Simulation summary

compound & space group & theory & remark & result \\
\hline
V3WMo3 & P21/m, no. 11 & r2SCAN meta-GGA & - & stiffness coefficient c44 67.5 GPa; stiffness coefficient c55 77.2 GPa; stiffness coefficient c66 128 GPa; stiffness coefficient c15 -13.4 GPa; stiffness coefficient c25 -15.0 GPa; stiffness coefficient c35 26.7 GPa \\
AuCrTe4 & P2/m & r2SCAN+rVV10 & - & stiffness coefficient c11 56.5 GPa; stiffness coefficient c12 25.3 GPa; stiffness coefficient c13 15.8 GPa; stiffness coefficient c22 114 GPa; stiffness coefficient c23 24.7 GPa; stiffness coefficient c33 57.3 GPa \\
BaBiSe3 & C2/m & r2SCAN+rVV10 & elastically unstable & stiffness coefficient c46 7.7 GPa \\
RhPt2Ga8 & C2/m, no. 12 & r2SCAN meta-GGA & - & stiffness coefficient c11 168 GPa; stiffness coefficient c12 92.1 GPa; stiffness coefficient c13 83.1 GPa; stiffness coefficient c22 97.8 GPa; stiffness coefficient c23 99.9 GPa; stiffness coefficient c33 196 GPa \\